| formula | symmetry | method | result |
|---|---|---|---|
| Co5GaMn6 | Cmmm, #65 | r2SCAN meta-GGA | mean Bader basin volume (Mn) 11.2 Å³; mean Bader basin volume (Co) 13.0 Å³; mean Bader basin volume (Ga) 15.0 Å³ |
| filled skutterudite Ru4Sb12Sr | - | r2SCAN meta-GGA | mean Bader basin volume (Sr) 19.7 Å³; mean Bader basin volume (Ru) 19.7 Å³; mean Bader basin volume (Sb) 25.9 Å³ |
| C14H14B2N2O12Pt | P-1, #2 | r2SCAN+rVV10 | mean Bader basin volume (N) 13.1 Å³; mean Bader basin volume (H) 4.0 Å³; mean Bader basin volume (Pt) 19.7 Å³; mean Bader basin volume (B) 1.9 Å³; mean Bader basin volume (C) 8.8 Å³; mean Bader basin volume (O) 16.4 Å³ |
| CaPd6Zn5 | Cmmm, #65 | r2SCAN meta-GGA | mean Bader basin volume (Ca) 11.2 Å³; mean Bader basin volume (Pd) 18.0 Å³; mean Bader basin volume (Zn) 12.1 Å³ |
| MgHgSe2 | C2/m | r2SCAN+rVV10 | mean Bader basin volume (Mg) 6.3 Å³; mean Bader basin volume (Hg) 26.1 Å³; mean Bader basin volume (Se) 32.4 Å³ |
| Ba3RuO6 | P21/c | r2SCAN meta-GGA | mean Bader basin volume (Ba) 23.7 Å³; mean Bader basin volume (Ru) 9.3 Å³; mean Bader basin volume (O) 14.4 Å³ |
| Cu2Ga2La | I4/mmm, #139 | r2SCAN meta-GGA | mean Bader basin volume (La) 22.1 Å³; mean Bader basin volume (Cu) 16.3 Å³; mean Bader basin volume (Ga) 18.6 Å³ |
| Ni2Al | Pnma | r2SCAN meta-GGA | mean Bader basin volume (Ni) 14.3 Å³; mean Bader basin volume (Al) 5.3 Å³ |
| AlSi3W2 | P4mm, #99 | r2SCAN meta-GGA | mean Bader basin volume (W) 18.0 Å³; mean Bader basin volume (Al) 5.6 Å³; mean Bader basin volume (Si) 13.8 Å³ |
| Cu2RhSr2 | Immm, #71 | r2SCAN meta-GGA | mean Bader basin volume (Sr) 19.9 Å³; mean Bader basin volume (Rh) 29.3 Å³; mean Bader basin volume (Cu) 20.5 Å³ |
| Fe2NiO8P2 | P2_1, #4 | r2SCAN+U | mean Bader basin volume (Ni) 9.4 Å³; mean Bader basin volume (Fe) 10.3 Å³; mean Bader basin volume (P) 2.8 Å³; mean Bader basin volume (O) 13.9 Å³ |
| rhombohedral Fe17Y2 | R-3m, #166 | r2SCAN meta-GGA | mean Bader basin volume (Y) 14.7 Å³; mean Bader basin volume (Fe) 13.6 Å³ |
| Hf2ZrN4 | Cmcm | r2SCAN meta-GGA | mean Bader basin volume (Hf) 10.2 Å³; mean Bader basin volume (Zr) 11.0 Å³; mean Bader basin volume (N) 13.1 Å³ |
| La2P4Rh7 | Pmn2_1, #31 | r2SCAN meta-GGA | mean Bader basin volume (La) 19.3 Å³; mean Bader basin volume (Rh) 16.2 Å³; mean Bader basin volume (P) 14.4 Å³ |
| Mg2RuZn3 | R-3m, #166 | r2SCAN meta-GGA | mean Bader basin volume (Mg) 6.4 Å³; mean Bader basin volume (Ru) 28.1 Å³; mean Bader basin volume (Zn) 17.8 Å³ |
| NiTiZr4 | P4/mcc, #124 | r2SCAN meta-GGA | mean Bader basin volume (Zr) 20.2 Å³; mean Bader basin volume (Ti) 21.1 Å³; mean Bader basin volume (Ni) 19.5 Å³ |
| Ge2LaNbRu | I-4m2, #119 | r2SCAN meta-GGA | mean Bader basin volume (La) 21.6 Å³; mean Bader basin volume (Nb) 15.7 Å³; mean Bader basin volume (Ru) 20.9 Å³; mean Bader basin volume (Ge) 20.3 Å³ |
| GaGeMg2Sr | I4mm, #107 | r2SCAN meta-GGA | mean Bader basin volume (Sr) 20.6 Å³; mean Bader basin volume (Mg) 8.2 Å³; mean Bader basin volume (Ga) 39.7 Å³; mean Bader basin volume (Ge) 41.0 Å³ |
| SrNiRh | Imma | r2SCAN meta-GGA | mean Bader basin volume (Sr) 16.5 Å³; mean Bader basin volume (Ni) 16.0 Å³; mean Bader basin volume (Rh) 20.9 Å³ |
| La2Ir3AgGa4 | P-4m2 | r2SCAN meta-GGA | mean Bader basin volume (La) 21.1 Å³; mean Bader basin volume (Ir) 25.0 Å³; mean Bader basin volume (Ag) 19.1 Å³; mean Bader basin volume (Ga) 14.4 Å³ |
| La2Pt3Zn | Fmmm | r2SCAN meta-GGA | mean Bader basin volume (La) 21.0 Å³; mean Bader basin volume (Pt) 25.9 Å³; mean Bader basin volume (Zn) 15.9 Å³ |
| Hf2O9Sr3V | C2/m, #12 | r2SCAN+U | mean Bader basin volume (Sr) 16.4 Å³; mean Bader basin volume (Hf) 9.5 Å³; mean Bader basin volume (V) 6.8 Å³; mean Bader basin volume (O) 13.4 Å³ |
| In6KZn | P4/mmm, #123 | r2SCAN meta-GGA | mean Bader basin volume (K) 22.2 Å³; mean Bader basin volume (Zn) 19.7 Å³; mean Bader basin volume (In) 30.0 Å³ |
| B6Mg4O12S | I-43m, #217 | r2SCAN meta-GGA | mean Bader basin volume (Mg) 5.2 Å³; mean Bader basin volume (B) 1.2 Å³; mean Bader basin volume (O) 13.5 Å³; mean Bader basin volume (S) 37.0 Å³ |
| NaNb3O16Te4 | P2_1/m, #11 | r2SCAN meta-GGA | mean Bader basin volume (Na) 9.0 Å³; mean Bader basin volume (Nb) 9.0 Å³; mean Bader basin volume (Te) 17.4 Å³; mean Bader basin volume (O) 14.7 Å³ |
| In2SnZr9 | P4/mmm, #123 | r2SCAN meta-GGA | mean Bader basin volume (Zr) 19.9 Å³; mean Bader basin volume (In) 28.6 Å³; mean Bader basin volume (Sn) 30.1 Å³ |
| AsBa2Pd6Zn | C2/m, #12 | r2SCAN meta-GGA | mean Bader basin volume (Ba) 26.5 Å³; mean Bader basin volume (Pd) 21.8 Å³; mean Bader basin volume (Zn) 15.6 Å³; mean Bader basin volume (As) 19.0 Å³ |
| Ir2La4S | C2/m, #12 | r2SCAN meta-GGA | mean Bader basin volume (La) 27.6 Å³; mean Bader basin volume (Ir) 35.9 Å³; mean Bader basin volume (S) 32.9 Å³ |
| AlCl6In2Na | P-3m1, #164 | r2SCAN+rVV10 | mean Bader basin volume (Na) 9.0 Å³; mean Bader basin volume (In) 32.3 Å³; mean Bader basin volume (Al) 4.2 Å³; mean Bader basin volume (Cl) 30.7 Å³ |
| n = 2 Ruddlesden–Popper O7Sr3Ti2 | - | r2SCAN meta-GGA | mean Bader basin volume (Sr) 16.1 Å³; mean Bader basin volume (Ti) 6.7 Å³; mean Bader basin volume (O) 13.3 Å³ |
| As3MnO9 | C222_1, #20 | r2SCAN+U | mean Bader basin volume (Mn) 8.4 Å³; mean Bader basin volume (As) 7.8 Å³; mean Bader basin volume (O) 14.4 Å³ |
| GaGe2Sr | P-3m1, #164 | r2SCAN meta-GGA | mean Bader basin volume (Sr) 20.0 Å³; mean Bader basin volume (Ga) 18.9 Å³; mean Bader basin volume (Ge) 28.6 Å³ |